{"formula": "gas-phase ligand exchange between TaH(CH3O)4 and SiH4 to form TaH2(CH3O)3 and SiH3OCH3", "xc": "transition-state theory with Eckart tunneling on r2SCAN-D4//ωB97X-D3(BJ)", "remark": "not checked against measurements", "log10 k at 100 °C (high-pressure limit, k in cm³ molecule⁻¹ s⁻¹)": -19.7, "log10 k at 200 °C (high-pressure limit, k in cm³ molecule⁻¹ s⁻¹)": -18.5, "log10 k at 300 °C (high-pressure limit, k in cm³ molecule⁻¹ s⁻¹)": -17.7, "log10 k at 400 °C (high-pressure limit, k in cm³ molecule⁻¹ s⁻¹)": -17.1}
{"formula": "gas-phase ligand exchange SiBr4 + Al(N(CH3)2)3 → SiBr3N(CH3)2 + Al(N(CH3)2)2Br", "xc": "transition-state theory with Eckart tunneling on PBE0-D3(BJ)//ωB97X-D3(BJ)", "remark": "not checked against measurements", "log10 k at 100 °C (high-pressure limit, k in cm³ molecule⁻¹ s⁻¹)": -17.2, "log10 k at 200 °C (high-pressure limit, k in cm³ molecule⁻¹ s⁻¹)": -16.9, "log10 k at 300 °C (high-pressure limit, k in cm³ molecule⁻¹ s⁻¹)": -16.7, "log10 k at 400 °C (high-pressure limit, k in cm³ molecule⁻¹ s⁻¹)": -16.5}
{"formula": "gas-phase oxidative addition Rh(hfac)(CO) + CH3OH → RhH(CH3O)(hfac)(CO), hfac = 1,1,1,5,5,5-hexafluoropentane-2,4-dionate", "case": "hfac: hexafluoroacetylacetonate", "xc": "transition-state theory with Eckart tunneling on ωB97M-V//ωB97X-D3(BJ)", "remark": "this method missed its lab check on rates; may be far slower at low pressure", "log10 k at 100 °C (high-pressure limit, k in cm³ molecule⁻¹ s⁻¹)": -17.3, "log10 k at 200 °C (high-pressure limit, k in cm³ molecule⁻¹ s⁻¹)": -16.8, "log10 k at 300 °C (high-pressure limit, k in cm³ molecule⁻¹ s⁻¹)": -16.4, "log10 k at 400 °C (high-pressure limit, k in cm³ molecule⁻¹ s⁻¹)": -16.1}
{"formula": "MoO2(NH2)Cl + NH3 → MoO2(NH2)2 + HCl (gas-phase protonolysis)", "xc": "transition-state theory with Eckart tunneling on PBE0-D3(BJ)//ωB97X-D3(BJ)", "remark": "the same calculation in ωB97M-V missed its lab check on rates", "log10 k at 100 °C (high-pressure limit, k in cm³ molecule⁻¹ s⁻¹)": -20.5, "log10 k at 200 °C (high-pressure limit, k in cm³ molecule⁻¹ s⁻¹)": -19.0, "log10 k at 300 °C (high-pressure limit, k in cm³ molecule⁻¹ s⁻¹)": -18.0, "log10 k at 400 °C (high-pressure limit, k in cm³ molecule⁻¹ s⁻¹)": -17.2}
{"formula": "gas-phase protolysis MoHCp(CO)3 + CH3OH → MoH(CH3O)(CO)3 + CpH", "xc": "transition-state theory with Eckart tunneling on PW6B95-D3(BJ)//ωB97X-D3(BJ) (ωB97X-V for some structures)", "remark": "the same calculation in ωB97M-V missed its lab check on rates", "log10 k at 100 °C (high-pressure limit, k in cm³ molecule⁻¹ s⁻¹)": -35.9, "log10 k at 200 °C (high-pressure limit, k in cm³ molecule⁻¹ s⁻¹)": -31.3, "log10 k at 300 °C (high-pressure limit, k in cm³ molecule⁻¹ s⁻¹)": -28.3, "log10 k at 400 °C (high-pressure limit, k in cm³ molecule⁻¹ s⁻¹)": -26.1}
{"formula": "Al(CH3)F2 + HF → AlF3 + CH4 (gas-phase protonolysis)", "xc": "transition-state theory with Eckart tunneling on PW6B95-D3(BJ)//ωB97X-D3(BJ)", "remark": "the same calculation in ωB97M-V missed its lab check on rates; overstated, as the saddle lies below the reactants", "log10 k at 100 °C (high-pressure limit, k in cm³ molecule⁻¹ s⁻¹)": -10.8, "log10 k at 200 °C (high-pressure limit, k in cm³ molecule⁻¹ s⁻¹)": -11.3, "log10 k at 300 °C (high-pressure limit, k in cm³ molecule⁻¹ s⁻¹)": -11.5, "log10 k at 400 °C (high-pressure limit, k in cm³ molecule⁻¹ s⁻¹)": -11.7}
{"formula": "gas-phase silylation Ti(N(CH3)2)2Cl2 + Si2H6 → Ti(N(CH3)2)2(SiH3)Cl + SiH3Cl", "xc": "transition-state theory with Eckart tunneling on r2SCAN-D4//ωB97X-D3(BJ)", "remark": "not checked against measurements", "log10 k at 100 °C (high-pressure limit, k in cm³ molecule⁻¹ s⁻¹)": -40.0, "log10 k at 200 °C (high-pressure limit, k in cm³ molecule⁻¹ s⁻¹)": -34.9, "log10 k at 300 °C (high-pressure limit, k in cm³ molecule⁻¹ s⁻¹)": -31.6, "log10 k at 400 °C (high-pressure limit, k in cm³ molecule⁻¹ s⁻¹)": -29.2}
{"formula": "SnCl2(g) + CH3C(O)OH(g) → Sn(CH3C(O)O)Cl(g) + HCl(g)", "xc": "transition-state theory with Eckart tunneling on PW6B95-D3(BJ)//ωB97X-D3(BJ)", "remark": "the same calculation in ωB97M-V missed its lab check on rates", "log10 k at 100 °C (high-pressure limit, k in cm³ molecule⁻¹ s⁻¹)": -15.2, "log10 k at 200 °C (high-pressure limit, k in cm³ molecule⁻¹ s⁻¹)": -15.1, "log10 k at 300 °C (high-pressure limit, k in cm³ molecule⁻¹ s⁻¹)": -14.9, "log10 k at 400 °C (high-pressure limit, k in cm³ molecule⁻¹ s⁻¹)": -14.8}
{"formula": "gas-phase ligand exchange between VCl4 and Si2H6 to form VHCl3 and SiH3SiH2Cl", "xc": "transition-state theory with Eckart tunneling on PBE0-D3(BJ)//ωB97X-D3(BJ)", "remark": "not checked against measurements", "log10 k at 100 °C (high-pressure limit, k in cm³ molecule⁻¹ s⁻¹)": -27.1, "log10 k at 200 °C (high-pressure limit, k in cm³ molecule⁻¹ s⁻¹)": -24.3, "log10 k at 300 °C (high-pressure limit, k in cm³ molecule⁻¹ s⁻¹)": -22.5, "log10 k at 400 °C (high-pressure limit, k in cm³ molecule⁻¹ s⁻¹)": -21.1}
{"formula": "the gas-phase oxidative addition W(CO)5 + HF → WHF(CO)5", "xc": "transition-state theory with Eckart tunneling on PBE0-D3(BJ)//ωB97X-D3(BJ)", "remark": "the same calculation in ωB97M-V missed its lab check on rates; may be far slower at low pressure", "log10 k at 100 °C (high-pressure limit, k in cm³ molecule⁻¹ s⁻¹)": -21.1, "log10 k at 200 °C (high-pressure limit, k in cm³ molecule⁻¹ s⁻¹)": -19.3, "log10 k at 300 °C (high-pressure limit, k in cm³ molecule⁻¹ s⁻¹)": -18.1, "log10 k at 400 °C (high-pressure limit, k in cm³ molecule⁻¹ s⁻¹)": -17.2}
{"formula": "the gas-phase oxidative addition Pt(CH3)2(cod) + CH3CH2I → Pt(C2H5)(CH3)2(cod)I", "case": "cod: 1,5-cyclooctadiene", "xc": "transition-state theory with Eckart tunneling on PBE0-D3(BJ)//ωB97X-D3(BJ)", "remark": "the same calculation in ωB97M-V missed its lab check on rates; may be far slower at low pressure; backside and radical paths weren't searched", "log10 k at 100 °C (high-pressure limit, k in cm³ molecule⁻¹ s⁻¹)": -36.4, "log10 k at 200 °C (high-pressure limit, k in cm³ molecule⁻¹ s⁻¹)": -31.9, "log10 k at 300 °C (high-pressure limit, k in cm³ molecule⁻¹ s⁻¹)": -29.0, "log10 k at 400 °C (high-pressure limit, k in cm³ molecule⁻¹ s⁻¹)": -26.9}
{"formula": "BBr3 + CH3SH → BBr2SCH3 + HBr (gas-phase protonolysis)", "xc": "transition-state theory with Eckart tunneling on PBE0-D3(BJ)//ωB97X-D3(BJ)", "remark": "the same calculation in ωB97M-V missed its lab check on rates", "log10 k at 100 °C (high-pressure limit, k in cm³ molecule⁻¹ s⁻¹)": -17.8, "log10 k at 200 °C (high-pressure limit, k in cm³ molecule⁻¹ s⁻¹)": -17.1, "log10 k at 300 °C (high-pressure limit, k in cm³ molecule⁻¹ s⁻¹)": -16.6, "log10 k at 400 °C (high-pressure limit, k in cm³ molecule⁻¹ s⁻¹)": -16.1}